## C6 Nb1 Si5 (P3m1)
HSE06 results
ΔE_f: -0.1 eV/atom

## Mg1 Te6 Zn5 (P3̄1m)
PBEsol results
transverse elastic wave velocity in the polycrystal: 1.261 km s⁻¹
Θ_D (elastic): 148.9 K